DFT results

Cu(100) under 1.5% of biaxial compression | r²SCAN+rVV10 | work function 4.64 eV